formula  symmetry  theory  remark  LaTeO–YTeO mixing energy (Cmce endmembers as reference) [meV per atom]
LaYTe₂O₂  No. 41  DFT-HSE06  doubtful: it includes the strain energy of another functional's geometry  12.99